Q: What does r2SCAN+rVV10 give for MgHgS2 [P-4m2]?
A: The density is 5.63 g/cm³, the energy above competing phases is 240 meV/atom and the cohesive energy is 2.91 eV/atom.

Q: What does r2SCAN, against HSE06's band edges give for the point defect H_i in ordered Hg0.2Zn0.8Te [I-4]?
A: The defect's donor level, below the conduction-band bottom is 0.61 eV, the defect's acceptor level, above the valence-band top is 1.09 eV, the defect's deepest level, from the nearer band edge is 0.61 eV and the formation energy of interstitial H⁺ at the valence-band top is 1.04 eV.